DFT results

Crystal, Symmetry, Case, Functional, Remark, Result
Ge2Si, "Pm, no. 6", "neutral V_Si (site 4 of 4), 24-site supercell, μ_Si at the Si-rich limit", PBEsol, doubtful: it includes the strain energy of another functional's geometry, defect formation energy 2.07 eV
GeSSeSn, "P21/m, no. 11", "atomically thin sheet, 1 layer thick", LDA, -, ionization energy 5.20 eV
CoNiSi4, "R-3m, no. 166", "neutral Co_Ni, 24 atoms per supercell, pure elements as reference", LAK, doubtful: it includes the strain energy of another functional's geometry, defect formation energy 0.10 eV
ordered Mg0.5Zn0.5O, "P3m1, no. 156", "(11-20) face, film thickness 9.9 Å", PBE, -, mean distance to the nearest neighbour 1.949 Å; distance between the film's outermost nuclei 8.318 Å; shortest distance between two atoms 1.888 Å